Calculated properties

1. O-site N complexed with added H near the boundary between amorphous Al2O3 and the (001) face of bixbyite In2O3, 7.2 Å inside the bixbyite In2O3 layer, measured from interface 1: HISS (remark: one site in one model; the passivant doesn't stay bonded at the defect; the same calculation in HSE06 missed its lab check) transition level above valence band of bixbyite In2O3 (+3/0) 1.72 eV